Calculated properties

Crystal	Case	Theory	Remark	Result
Ga-on-As defect near the interface of Al2O3 on an As-terminated GaAs(001) substrate	9.4 Å into the GaAs from interface 2, the lower As-terminated (001) face of GaAs against Al2O3, at a site bonded to 4 Ga	DFT-HSE06	one site in one model; not converged with the cell's size; this method missed its lab check	Fermi level position above the GaAs VBM where the stable charge state changes between 0 and -1 0.41 eV; E_C − E_t (0/-1, GaAs) 0.84 eV; thermodynamic charge-state transition energy (0/-1) measured from the valence band top of amorphous Al2O3 4.12 eV; (0/-1) charge transition level below the CBM of amorphous Al2O3 1.32 eV; Fermi level position above the GaAs VBM where the stable charge state changes between -1 and -2 0.73 eV; E_C − E_t (-1/-2, GaAs) 0.52 eV
H_i near HfO2/Ga-terminated GaAs(001)	0.1 Å into the amorphous HfO2 from interface 2, the lower cation-terminated (001) face of GaAs against HfO2, bonded to 1 O at charge +1, bonded to 1 Ga + 1 Hf at charge -1	DFT-HSE06	one site in one model; one charge is only metastable; the H stays a proton, with its electrons on the stack's own atoms; this method missed its lab check	Fermi level position above the GaAs VBM where the stable charge state changes between +1 and 0 1.51 eV; E_C − E_t (+1/0, GaAs) -0.26 eV; thermodynamic charge-state transition energy (+1/0) measured from the valence band top of amorphous HfO2 3.71 eV; (+1/0) charge transition level below the CBM of amorphous HfO2 1.85 eV